DFT results

monoclinic Tl$_2$NiCl$_8$ in C2/m by r2SCAN+U+rVV10 => magnetic moment 0.00 μ_B/atom
Cu2AuF6 in C2/c by r2SCAN+U => magnetic moment 0.00 μ_B/atom
CoAlF5 in C2/m by r2SCAN+U => magnetic moment 0.00 μ_B/atom
tetragonal ScV$_4$Al$_8$ in I4/mmm by r2SCAN => magnetic moment 0.00 μ_B/atom
monoclinic CsTl$_2$NpBr$_6$ in P2$_1$/c by r2SCAN+U => magnetic moment 0.40 μ_B/atom
triclinic Co(N$_2$H$_5$)$_2$(SO$_4$)$_2$ in P-1 by r2SCAN+U+rVV10 => magnetic moment 0.00 μ_B/atom
orthorhombic Fe$_3$(PO$_4$)$_2$(OH)$_3$ in Pbcn by r2SCAN+U => magnetic moment 0.00 μ_B/atom
tetragonal Sr$_2$FeCrAsO$_3$ in P4/nmm by r2SCAN => magnetic moment 0.00 μ_B/atom
Li3PtO4 in P2/c by r2SCAN => magnetic moment 0.00 μ_B/atom
tetragonal MgV$_2$Pd$_9$ in P4/mmm by r2SCAN => magnetic moment 0.00 μ_B/atom
rhombohedral RhTi$_3$Te$_6$ in R-3 by r2SCAN => magnetic moment 0.00 μ_B/atom
Ca2NiPd3Ga4 in P-4m2 by r2SCAN => magnetic moment 0.02 μ_B/atom